Task: estimate the r²SCAN result for LaYO₃ [P3̄m1] (under biaxial strain of +1% in the (101̄0) plane) (remark: without LO-TO splitting).
Answer: highest-frequency Γ mode without LO–TO splitting 545 cm^-1

Task: estimate the LDA result for MoTe₄Br [P1̄] (2 GPa).
Answer: calculated E_g (direct) 0.691 eV

Task: estimate the GFN1-xTB (tight binding) result for CSi₃ [P3m1].
Answer: V/N 16.3 Å³/atom

Task: estimate the GGA-PBEsol result for ordered In₁.₅Ga₀.₅O₃ [R3̄] (R3̄ ordering, 50% unlike pairs).
Answer: theoretical density 7.069 g/cm³, ⟨d_NN⟩ 2.058 angstrom, unit-cell edge length a 5.390 angstrom and c-axis length 28.58 angstrom

Task: estimate the GGA-PBEsol result for ordered MgSn₀.₅Si₀.₅O₃ [R3].
Answer: V/N 10.0 Å³/atom

Q: What does LDA give for Heusler ScCu2In [Fm-3m]?
A: The electronic DOS in a window of about ±0.2 eV centered on the Fermi energy is 0.347 states/eV per atom and the average Fermi velocity is 6.297 10⁵ m/s.

Q: What does GGA-PBE give for beta-Co (FM state)?
A: The net spin moment is 1.59 Bohr magnetons per atom.
Measurements on Co (fcc, Fm-3m) find a saturation moment per atom of 1.7 μB (approximate value).

Q: What does GGA-PBEsol give for β-Nb₂N?
A: The electronic DOS in a window of about ±0.2 eV centered on the Fermi energy is 0.388 states/eV per atom.